Relaxed structures from a DFT study of Al on Ga's site near the interface of amorphous Al2O3 on amorphous InGaZnO4

They can include metastable forms and reference structures, such as a clean host or a free molecule. Learned potentials proposed many of the starting structures, and made any amorphous part.

A periodic cell (Al53Ga19In20O158Zn20), relaxed in r2SCAN:
270
Lattice="11 0 0 0 11 0 0 0 25.6374" pbc="T T T"
O 7.573 9.481 0.227
Ga 8.299 3.76 0.315
O 0.281 9.926 0.258
In 2.573 3.95 0.498
Zn 6.927 0.251 0.653
Zn 3.543 0.543 0.673
O 5.714 7.196 0.674
Ga 5.697 5.306 1.077
O 8.971 5.333 1.108
In 3.58 7.514 1.076
O 1.391 7.723 1.137
In 9.412 9.086 1.055
O 5.855 3.228 1.174
In 10.952 6.146 1.165
O 3.842 5.389 1.315
O 3.093 2.202 1.648
O 9.084 2.667 1.61
Zn 10.988 2.903 1.644
O 3.352 9.816 1.597
O 0.418 0.981 1.75
Zn 1.476 9.637 1.851
O 0.937 4.478 2.193
O 5.844 0.282 2.348
O 9.668 7.543 2.545
O 8.826 10.588 2.479
Ga 5.818 2.113 2.57
O 6.401 5.547 2.869
Zn 8.464 5.808 2.973
Ga 10.399 0.293 3.101
O 4.301 7.696 3.091
Ga 2.862 2.014 3.445
Zn 8.873 2.87 3.515
O 0.434 9.726 3.523
In 4.29 9.873 3.488
O 1.078 6.713 3.734
O 7.177 2.083 3.83
O 4.618 2.672 3.897
Zn 5.011 4.679 3.988
Ga 1.356 4.869 3.988
Ga 10.758 7.978 3.984
In 7.401 10.904 4.122
O 2.926 0.352 4.175
O 9.385 4.538 4.269
Zn 2.897 7.115 4.295
In 6.046 7.308 4.283
O 1.655 3.003 4.368
O 10.128 1.458 4.501
O 6.048 9.373 4.451
O 3.231 5.18 4.585
O 7.948 6.873 4.987
Zn 1.631 10.175 5.075
O 2.994 8.827 5.156
Ga 5.763 2.406 5.496
O 6.209 4.218 5.54
O 8.787 10.039 5.474
Zn 0.167 2.932 5.672
O 10.671 8.105 5.789
O 6.623 0.869 5.943
O 0.881 4.896 5.931
In 8.316 4.978 5.978
O 5.094 6.814 6.13
In 2.833 4.041 6.403
In 9.8 0.516 6.483
O 4.193 2.324 6.596
In 8.68 8.21 6.577
Zn 0.305 6.525 6.769
O 0.838 10.713 6.769
O 9.78 2.608 7.05
In 3.914 8.278 6.958
Zn 2.805 0.909 7.123
O 1.552 2.497 7.185
O 4.187 10.376 7.346
Zn 5.703 5.379 7.363
O 9.409 6.296 7.405
O 1.766 7.671 7.636
In 6.4 10.795 7.672
O 7.479 4.411 7.809
O 7.083 8.785 7.801
Ga 0.829 9.275 7.963
O 8.487 0.392 8.147
O 4.056 4.503 8.053
In 8.136 2.539 8.516
Ga 4.474 2.693 8.545
O 6.131 1.85 8.642
In 0.272 3.027 8.788
O 10.167 9.033 8.762
O 3.397 1.157 9.134
Zn 8.542 5.556 9.073
O 4.26 8.28 9.06
O 6.046 6.091 9.265
Ga 3.932 10.169 9.268
O 2.011 9.75 9.376
O 0.001 1.129 9.599
Zn 2.305 7.56 9.586
O 9.476 3.82 9.667
In 6.403 8.127 9.681
O 5.769 10.346 9.815
O 1.727 3.861 10.007
In 9.432 10.877 9.989
Zn 1.718 0.523 10.104
Ga 4.775 5.262 10.297
O 4.62 3.397 10.375
O 0.547 6.884 10.393
O 8.396 7.088 10.36
Ga 10.073 7.936 10.367
Zn 6.164 1.232 10.54
O 8.117 1.466 10.569
O 3.271 6.359 10.739
Ga 2.976 2.992 11.161
O 9.959 9.463 11.444
In 1.256 5.27 11.559
O 2.285 1.39 11.702
In 9.161 2.845 11.689
O 3.514 9.347 11.741
Ga 4.335 7.453 11.936
O 5.463 5.855 12.005
O 6.035 8.409 11.972
Zn 7.537 6.245 12.093
O 5.259 1.111 12.195
O 0.027 3.391 12.297
Zn 5.183 10.22 12.341
O 8.091 4.449 12.406
O 2.828 4.185 12.541
O 10.198 0.79 12.714
Ga 0.903 1.545 12.87
Al 10.629 9.958 13.088
Ga 2.427 9.104 13.235
O 0.662 8.394 13.295
Zn 4.368 4.845 13.431
O 0.427 5.61 13.468
O 3.369 7.385 13.463
Ga 5.915 1.887 13.679
O 7.794 2.076 13.747
O 8.131 7.249 13.691
O 1.302 10.726 13.733
O 5.806 3.674 13.922
Ga 6.731 8.352 13.891
Al 7.648 3.948 14.053
Al 0.038 3.999 14.096
O 6.276 10.116 14.111
O 0.912 2.468 14.387
Al 0.613 7.031 14.438
O 9.551 9.983 14.494
O 9.384 3.803 14.788
In 9.29 1.083 14.873
O 3.066 9.3 15.033
O 7.26 5.337 15.155
O 4.056 5.668 15.304
Al 3.614 7.524 15.3
O 5.646 7.58 15.305
O 5.291 1.396 15.39
Al 8.588 6.518 15.549
O 10.219 7.253 15.451
Al 1.821 10.451 15.531
O 1.925 6.774 15.555
Al 6.174 10.89 15.71
O 3.021 3.391 15.832
Al 5.689 5.708 15.939
Al 9.791 8.935 15.894
O 0.625 4.304 15.968
Al 2.394 5.068 16.025
Al 1.373 2.53 16.103
O 8.142 8.229 16.235
O 7.81 0.308 16.258
O 2.157 0.965 16.272
O 0.404 9.664 16.333
Al 4.553 2.745 16.411
O 10.482 1.931 16.498
Al 9.759 3.67 16.637
O 5.638 4.097 16.845
O 5.506 9.722 16.825
O 8.909 5.271 17.043
Al 6.525 8.2 16.955
O 8.036 2.876 17.178
O 3.832 7.676 17.251
O 6.516 6.397 17.442
Al 7.277 4.449 17.507
O 2.685 10.171 17.731
Al 7.857 1.229 17.778
O 2.428 5.25 17.798
Al 4.135 9.303 17.84
O 4.226 1.891 17.911
O 1.501 2.61 18.033
Al 2.575 1.029 18.134
Al 0.921 9.606 18.058
Al 2.661 6.891 18.34
O 10.288 3.585 18.459
O 6.45 0.576 18.635
Al 10.836 1.84 18.617
O 1.314 7.971 18.55
O 10.162 9.143 18.614
Al 1.125 4.333 18.663
O 6.779 8.527 18.719
O 0.821 0.245 18.804
O 9.273 0.888 18.774
O 0.112 5.778 18.977
Al 7.195 6.795 19.149
Al 9.428 5.087 19.219
O 7.479 4.763 19.277
Al 10.651 7.485 19.3
O 8.924 6.858 19.375
Al 5.07 1.532 19.461
O 4.538 9.345 19.621
Al 9.447 10.366 19.664
Al 6.364 9.994 19.773
O 3.273 0.908 19.906
O 3.442 6.745 19.924
O 1.899 4.24 20.334
O 0.424 1.961 20.424
O 5.968 2.815 20.446
O 5.942 6.4 20.357
O 7.959 10.237 20.521
Al 0.962 0.239 20.697
Al 4.834 7.775 20.732
Al 6.157 4.634 20.759
O 5.524 0.367 20.865
O 9.75 4.709 20.947
O 2.038 9.774 20.851
Al 3.731 10.485 20.939
O 0.071 7.523 21.033
Al 2.945 5.488 21.054
O 10.418 10.435 21.091
Al 1.298 3.009 21.474
O 6.186 8.791 21.458
O 4.375 4.598 21.639
Al 6.579 1.665 21.809
Al 0.032 5.804 21.794
Al 1.64 8.195 21.774
O 3.6 8.242 22.003
O 1.805 6.295 22.135
Al 7.576 9.63 22.131
O 8.251 2.346 22.253
O 7.179 4.861 22.292
Al 8.859 4.195 22.389
O 0.993 0.516 22.521
O 2.695 2.478 22.505
O 0.437 3.989 22.634
O 3.85 10.933 22.761
Al 4.143 3.393 22.916
Al 10.602 10.275 22.866
O 6.961 0.111 23.003
O 9.05 9.098 22.989
O 5.604 2.411 23.126
O 9.781 5.95 23.095
Al 2.464 0.875 23.303
O 0.764 8.897 23.285
O 5.022 6.448 23.633
Al 4.138 7.916 23.631
Al 6.578 5.766 23.703
Al 5.332 10.832 23.738
Al 9.277 7.48 23.755
Al 8.702 1.734 23.872
O 9.998 0.545 24.197
O 9.311 3.549 24.208
O 7.579 7.173 24.191
Al 0.1 3.95 24.326
O 5.351 9.129 24.258
O 4.061 3.49 24.689
O 2.824 8.056 24.769
O 2.142 0.547 24.965
Al 5.712 2.654 25.017
Al 1.042 8.414 25.015
O 6.699 4.615 25.097
O 5.189 0.818 25.228
O 7.499 1.957 25.181
O 0.997 5.159 25.219
O 10.266 7.677 25.228
Al 6.555 8.224 25.201
O 0.584 2.593 25.351
Al 0.441 0.757 25.511

A periodic cell (Al53Ga19In20O158Zn20, charge -1, net moment 1 μB), relaxed in r2SCAN:
270
Lattice="11 0 0 0 11 0 0 0 25.6374" pbc="T T T"
O 7.577 9.486 0.207
O 0.286 9.928 0.24
Ga 8.295 3.769 0.313
In 2.567 3.951 0.498
Zn 6.947 0.258 0.667
Zn 3.549 0.545 0.68
O 5.709 7.194 0.653
Ga 5.693 5.305 1.073
O 8.966 5.345 1.093
In 3.576 7.519 1.075
O 1.389 7.727 1.124
In 9.415 9.09 1.051
O 5.852 3.229 1.163
In 10.953 6.148 1.171
O 3.838 5.394 1.296
O 3.092 2.205 1.644
O 9.081 2.675 1.599
Zn 10.986 2.902 1.647
O 3.35 9.813 1.586
O 0.411 0.98 1.74
Zn 1.472 9.64 1.849
O 0.945 4.477 2.177
O 5.834 0.289 2.334
O 9.668 7.548 2.533
O 8.814 10.605 2.45
Ga 5.81 2.12 2.567
O 6.398 5.542 2.855
Zn 8.46 5.817 2.97
Ga 10.389 0.294 3.095
O 4.294 7.695 3.085
Ga 2.856 2.02 3.444
Zn 8.873 2.872 3.514
O 0.426 9.728 3.514
In 4.28 9.872 3.488
O 1.074 6.713 3.71
O 7.173 2.089 3.817
O 4.61 2.677 3.892
Zn 5.009 4.687 3.992
Ga 1.347 4.869 3.985
Ga 10.754 7.976 3.982
In 7.395 10.911 4.117
O 2.915 0.353 4.164
O 9.398 4.546 4.25
Zn 2.89 7.115 4.295
In 6.044 7.31 4.283
O 1.634 3.004 4.351
O 6.045 9.375 4.439
O 10.119 1.465 4.487
O 3.224 5.181 4.581
O 7.954 6.868 4.967
Zn 1.621 10.178 5.077
O 2.988 8.83 5.151
Ga 5.756 2.414 5.496
O 6.21 4.224 5.533
O 8.789 10.04 5.451
Zn 0.168 2.937 5.675
O 10.676 8.109 5.786
O 6.609 0.871 5.932
O 0.879 4.907 5.926
In 8.331 4.974 5.971
O 5.09 6.814 6.129
In 2.831 4.07 6.422
In 9.797 0.52 6.471
O 4.186 2.344 6.598
In 8.672 8.212 6.559
Zn 0.302 6.53 6.781
O 0.842 10.724 6.777
O 9.776 2.62 7.045
In 3.91 8.281 6.959
Zn 2.796 0.917 7.117
O 1.552 2.514 7.188
Zn 5.713 5.386 7.358
O 9.405 6.305 7.405
O 4.184 10.383 7.35
O 1.765 7.673 7.645
In 6.393 10.803 7.67
O 7.474 4.417 7.803
O 7.078 8.796 7.793
Ga 0.828 9.28 7.967
O 8.481 0.4 8.14
O 4.066 4.517 8.078
In 8.131 2.546 8.507
Ga 4.469 2.696 8.548
O 6.124 1.849 8.641
In 0.266 3.043 8.785
O 10.169 9.04 8.779
O 3.385 1.17 9.135
Zn 8.53 5.571 9.067
O 4.258 8.284 9.068
O 6.06 6.097 9.271
Ga 3.925 10.176 9.269
O 2.008 9.759 9.386
Zn 2.308 7.569 9.593
O 10.976 1.168 9.657
O 9.466 3.838 9.668
In 6.41 8.138 9.676
O 5.753 10.353 9.844
O 1.729 3.861 10.018
In 9.419 10.873 9.982
Zn 1.702 0.539 10.094
Ga 4.774 5.261 10.279
O 4.627 3.392 10.387
O 0.558 6.896 10.416
O 8.401 7.091 10.38
Ga 10.078 7.943 10.38
Zn 6.158 1.248 10.544
O 8.109 1.472 10.577
O 3.273 6.354 10.743
Ga 2.979 2.986 11.165
O 9.973 9.472 11.46
In 1.271 5.275 11.562
O 2.284 1.385 11.709
In 9.168 2.865 11.659
O 3.519 9.332 11.753
Ga 4.338 7.446 11.939
O 5.466 5.848 12.003
O 6.04 8.402 12.001
Zn 7.539 6.238 12.086
O 5.256 1.113 12.208
O 0.026 3.387 12.307
Zn 5.199 10.22 12.313
O 8.092 4.445 12.426
O 2.828 4.175 12.554
O 10.193 0.792 12.761
Ga 0.898 1.551 12.868
Al 10.634 9.956 13.099
Ga 2.433 9.097 13.239
O 0.668 8.389 13.314
Zn 4.375 4.842 13.42
O 0.439 5.604 13.479
O 3.372 7.373 13.471
Ga 5.911 1.885 13.69
O 8.122 7.226 13.716
O 1.309 10.721 13.738
O 7.783 2.073 13.781
O 5.803 3.672 13.942
Ga 6.726 8.345 13.888
Al 7.651 3.935 14.067
Al 0.042 3.993 14.097
O 6.286 10.112 14.119
O 0.921 2.467 14.393
Al 0.618 7.024 14.449
O 9.554 9.967 14.505
O 9.393 3.806 14.799
In 9.294 1.073 14.871
O 3.068 9.291 15.044
O 7.266 5.313 15.188
O 4.056 5.66 15.312
Al 3.616 7.515 15.303
O 5.65 7.569 15.314
O 5.293 1.388 15.405
Al 8.588 6.516 15.542
O 10.224 7.242 15.463
Al 1.82 10.447 15.526
O 1.928 6.768 15.571
Al 6.183 10.884 15.713
O 3.025 3.382 15.843
Al 5.686 5.699 15.947
Al 9.796 8.925 15.904
O 0.631 4.298 15.983
Al 2.399 5.06 16.03
Al 1.377 2.522 16.108
O 8.149 8.219 16.25
O 7.818 0.299 16.266
O 2.157 0.954 16.279
O 0.411 9.657 16.339
Al 4.556 2.738 16.419
O 10.487 1.925 16.506
Al 9.766 3.667 16.64
O 5.511 9.716 16.828
O 5.633 4.091 16.863
Al 6.528 8.193 16.956
O 8.92 5.267 17.062
O 8.039 2.873 17.181
O 3.837 7.672 17.257
O 6.515 6.392 17.449
Al 7.282 4.449 17.501
O 2.691 10.166 17.746
Al 7.86 1.226 17.779
O 2.435 5.244 17.804
Al 4.14 9.298 17.841
O 4.226 1.884 17.918
O 1.505 2.604 18.038
Al 2.576 1.023 18.139
Al 0.928 9.603 18.061
Al 2.663 6.886 18.34
O 10.293 3.579 18.462
O 6.453 0.572 18.636
Al 10.838 1.835 18.614
O 1.317 7.966 18.551
O 10.165 9.14 18.615
Al 1.124 4.329 18.66
O 6.781 8.523 18.72
O 0.822 0.242 18.805
O 9.274 0.886 18.777
O 0.112 5.777 18.968
Al 9.428 5.086 19.207
Al 7.197 6.791 19.151
O 7.479 4.76 19.276
Al 10.652 7.481 19.298
O 8.925 6.857 19.378
Al 5.072 1.525 19.464
O 4.542 9.34 19.622
Al 9.45 10.364 19.665
Al 6.366 9.989 19.773
O 3.27 0.903 19.913
O 3.444 6.744 19.924
O 1.895 4.24 20.332
O 0.425 1.958 20.424
O 5.971 2.808 20.442
O 5.942 6.395 20.355
O 7.961 10.234 20.52
Al 0.966 0.238 20.697
Al 4.837 7.771 20.733
Al 6.159 4.628 20.753
O 2.036 9.768 20.844
O 5.525 0.361 20.863
O 9.753 4.706 20.939
Al 3.73 10.475 20.942
O 0.074 7.518 21.029
Al 2.946 5.485 21.051
O 10.421 10.436 21.091
Al 1.296 3.009 21.473
O 6.192 8.786 21.453
O 4.375 4.589 21.627
Al 6.581 1.66 21.809
Al 0.034 5.801 21.791
Al 1.64 8.194 21.772
O 3.603 8.252 21.997
O 1.809 6.295 22.132
Al 7.577 9.628 22.131
O 8.252 2.343 22.247
O 7.179 4.859 22.284
Al 8.86 4.197 22.383
O 1 0.514 22.518
O 2.695 2.478 22.499
O 0.439 3.993 22.631
O 3.852 10.933 22.759
Al 4.144 3.392 22.913
Al 10.604 10.276 22.867
O 6.957 0.108 22.996
O 9.052 9.097 22.983
O 5.604 2.411 23.119
O 9.776 5.952 23.083
Al 2.468 0.878 23.304
O 0.766 8.896 23.277
O 5.019 6.444 23.598
Al 4.138 7.913 23.626
Al 6.575 5.765 23.694
Al 5.332 10.831 23.741
Al 9.275 7.479 23.752
Al 8.707 1.742 23.87
O 10 0.549 24.186
O 9.311 3.553 24.196
O 7.574 7.175 24.177
O 5.353 9.125 24.247
Al 0.099 3.953 24.325
O 4.058 3.489 24.682
O 2.823 8.052 24.757
O 2.148 0.555 24.964
Al 5.71 2.651 25.014
Al 1.042 8.412 25.01
O 6.696 4.615 25.084
O 5.189 0.819 25.222
O 7.5 1.958 25.172
O 0.992 5.166 25.21
O 10.267 7.678 25.217
Al 6.558 8.228 25.196
O 0.581 2.594 25.343
Al 0.445 0.76 25.51

A periodic cell (Al53Ga19In20O158Zn20, charge +1, net moment 1 μB), relaxed in r2SCAN:
270
Lattice="11 0 0 0 11 0 0 0 25.6374" pbc="T T T"
O 7.578 9.484 0.225
O 0.287 9.923 0.245
Ga 8.305 3.761 0.315
In 2.581 3.954 0.494
Zn 6.958 0.258 0.687
Zn 3.557 0.55 0.687
O 5.71 7.187 0.655
Ga 5.698 5.303 1.073
O 8.976 5.337 1.098
In 3.585 7.518 1.076
O 1.399 7.726 1.141
In 9.417 9.096 1.05
O 5.855 3.234 1.173
In 10.956 6.151 1.178
O 3.844 5.389 1.325
O 3.087 2.213 1.649
O 9.09 2.671 1.609
Zn 10.994 2.903 1.64
O 3.345 9.822 1.599
O 0.416 0.979 1.746
Zn 1.469 9.649 1.848
O 0.934 4.477 2.195
O 5.827 0.295 2.358
O 9.639 7.557 2.541
O 8.79 10.618 2.453
Ga 5.794 2.129 2.573
O 6.395 5.563 2.865
Zn 8.448 5.824 2.951
Ga 10.362 0.318 3.082
O 4.296 7.708 3.088
Ga 2.837 2.04 3.444
Zn 8.852 2.894 3.506
O 0.394 9.743 3.5
In 4.271 9.892 3.49
O 1.034 6.727 3.72
O 7.157 2.11 3.824
O 4.591 2.701 3.891
Zn 4.972 4.712 3.959
Ga 1.329 4.883 3.984
Ga 10.724 8 3.98
In 7.365 10.933 4.115
O 2.913 0.379 4.172
O 9.356 4.564 4.263
Zn 2.859 7.135 4.254
In 6.03 7.332 4.279
O 1.639 3.019 4.394
O 10.108 1.486 4.485
O 6.018 9.399 4.479
O 3.198 5.209 4.575
O 7.925 6.906 4.992
Zn 1.597 10.213 5.029
O 2.943 8.847 5.118
Ga 5.711 2.445 5.494
O 6.156 4.257 5.53
O 8.754 10.071 5.459
Zn 0.126 2.977 5.683
O 10.643 8.15 5.787
O 6.591 0.921 5.939
O 0.843 4.926 5.913
In 8.268 5.002 5.956
O 5.062 6.84 6.12
In 2.792 4.08 6.395
In 9.758 0.56 6.455
O 4.138 2.36 6.594
In 8.643 8.246 6.568
Zn 0.267 6.55 6.738
O 0.821 10.778 6.726
In 3.871 8.306 6.912
O 9.73 2.64 7.045
Zn 2.726 0.959 7.085
O 1.498 2.57 7.226
Zn 5.643 5.395 7.344
O 4.134 10.413 7.287
O 9.38 6.316 7.394
O 1.731 7.699 7.6
In 6.341 10.825 7.642
O 7.419 4.422 7.784
O 7.037 8.825 7.792
Ga 0.804 9.31 7.874
O 8.429 0.417 8.114
O 3.994 4.533 8.067
In 8.065 2.543 8.486
Ga 4.4 2.718 8.555
O 6.059 1.878 8.657
O 10.123 9.075 8.652
In 0.21 3.058 8.822
Zn 8.486 5.534 9.021
O 4.184 8.328 9.026
O 3.316 1.18 9.108
O 5.962 6.122 9.245
Ga 3.862 10.232 9.185
O 1.949 9.783 9.331
O 10.934 1.135 9.581
Zn 2.268 7.646 9.555
In 6.298 8.163 9.642
O 9.385 3.803 9.675
O 5.678 10.377 9.787
In 9.366 10.884 9.938
Zn 1.643 0.538 10.104
O 1.606 3.905 10.119
O 8.331 7.088 10.23
Ga 10 7.918 10.154
Ga 4.708 5.286 10.28
O 4.513 3.428 10.389
O 0.517 6.958 10.378
Zn 6.087 1.216 10.544
O 8.041 1.427 10.569
O 3.216 6.411 10.727
Ga 2.881 3.008 11.219
O 9.779 9.384 11.345
In 1.359 5.443 11.594
O 2.238 1.372 11.704
In 9.038 2.841 11.683
O 3.372 9.331 11.835
O 5.445 5.919 11.981
Zn 7.538 6.311 11.963
Ga 4.245 7.505 11.959
O 5.904 8.483 11.953
O 5.201 1.207 12.229
O 10.884 3.413 12.368
O 8.159 4.579 12.411
Zn 4.971 10.315 12.409
O 2.832 4.234 12.575
O 10.206 1.175 12.757
Ga 1.049 1.222 13.072
Al 9.792 8.895 13.056
O 8.342 7.8 13.173
Ga 2.249 9.053 13.308
Zn 4.395 4.894 13.411
O 0.47 8.224 13.364
O 0.427 5.526 13.495
O 3.224 7.284 13.453
Ga 5.937 2.015 13.667
O 7.801 2.158 13.669
Ga 6.718 8.443 13.756
O 1.513 10.68 13.924
O 5.9 3.821 13.995
Al 0.07 3.919 14.15
Al 7.762 4.059 14.051
O 6.25 10.192 14.056
O 1.072 2.473 14.352
O 9.534 9.935 14.451
Al 0.586 6.889 14.556
In 9.314 1.076 14.784
O 9.416 3.712 14.863
O 7.49 5.58 15.017
O 3.102 9.175 15.072
O 5.758 7.602 15.194
O 4.152 5.682 15.33
Al 3.627 7.464 15.291
O 5.351 1.455 15.371
O 1.945 6.7 15.618
O 10.182 7.2 15.554
Al 1.966 10.388 15.681
Al 6.19 10.921 15.665
O 3.1 3.386 15.847
Al 5.855 5.7 15.817
Al 9.841 8.97 15.926
O 0.673 4.252 15.997
Al 1.446 2.494 16.101
Al 2.47 5.026 16.066
Al 8.623 6.489 16.085
O 7.849 0.285 16.199
O 2.275 0.967 16.306
O 8.21 8.285 16.315
Al 4.625 2.754 16.423
O 0.438 9.652 16.371
O 10.553 1.85 16.464
Al 9.802 3.529 16.686
O 5.769 4.109 16.772
O 5.521 9.739 16.779
Al 6.544 8.241 16.915
O 8.08 2.765 17.241
O 8.935 5.11 17.186
O 6.714 6.414 17.329
O 3.938 7.627 17.263
Al 7.298 4.281 17.632
O 2.716 10.114 17.66
Al 7.914 1.107 17.776
O 2.5 5.205 17.833
Al 4.185 9.272 17.837
O 4.312 1.918 17.929
O 1.553 2.577 18.047
Al 2.644 1.025 18.148
Al 0.957 9.56 18.095
Al 2.738 6.854 18.349
O 10.329 3.493 18.495
O 1.376 7.919 18.546
O 6.493 0.506 18.635
O 10.218 9.086 18.643
Al 10.902 1.771 18.652
Al 1.169 4.291 18.67
O 6.766 8.502 18.696
O 0.898 0.203 18.825
O 9.34 0.792 18.759
O 0.127 5.726 18.911
Al 7.218 6.788 19.139
Al 9.466 5.03 19.228
O 7.479 4.724 19.328
O 8.953 6.817 19.317
Al 10.706 7.424 19.294
Al 5.128 1.491 19.474
O 4.554 9.317 19.619
Al 9.481 10.295 19.691
Al 6.386 9.951 19.794
O 3.348 0.858 19.879
O 3.466 6.72 19.952
O 5.956 6.376 20.323
O 0.467 1.917 20.444
O 1.9 4.23 20.355
O 6 2.784 20.453
O 7.989 10.175 20.527
Al 0.985 0.197 20.728
Al 4.853 7.747 20.745
Al 6.161 4.612 20.785
O 2.062 9.745 20.849
O 5.571 0.332 20.875
O 9.779 4.695 20.956
O 0.114 7.462 21.021
Al 3.761 10.444 20.955
Al 2.962 5.465 21.078
O 10.445 10.397 21.112
Al 1.313 2.989 21.494
O 6.212 8.757 21.451
O 4.397 4.566 21.636
Al 6.606 1.642 21.825
Al 0.069 5.772 21.833
Al 1.665 8.169 21.787
O 3.624 8.252 22.004
O 1.842 6.278 22.172
Al 7.591 9.604 22.151
O 8.271 2.335 22.259
O 7.194 4.856 22.298
Al 8.871 4.186 22.399
O 1.018 0.48 22.541
O 2.714 2.453 22.503
O 0.46 3.98 22.648
O 3.876 10.925 22.764
Al 4.16 3.368 22.922
Al 10.616 10.252 22.891
O 6.984 0.093 23.012
O 9.067 9.078 23.003
O 5.621 2.391 23.131
O 9.796 5.933 23.106
Al 2.487 0.856 23.317
O 0.775 8.865 23.285
O 5.031 6.438 23.592
Al 4.153 7.909 23.635
Al 6.587 5.761 23.707
Al 9.289 7.461 23.772
Al 5.353 10.828 23.756
Al 8.717 1.728 23.882
O 10.011 0.538 24.199
O 9.322 3.543 24.209
O 7.587 7.166 24.195
Al 0.106 3.95 24.34
O 5.369 9.12 24.252
O 4.072 3.483 24.689
O 2.837 8.049 24.768
O 2.159 0.543 24.977
Al 5.724 2.646 25.024
Al 1.054 8.4 25.021
O 6.705 4.61 25.095
O 5.204 0.814 25.241
O 7.511 1.954 25.187
O 1.002 5.162 25.226
O 10.276 7.669 25.238
Al 6.568 8.223 25.205
O 0.597 2.59 25.351
Al 0.454 0.756 25.512
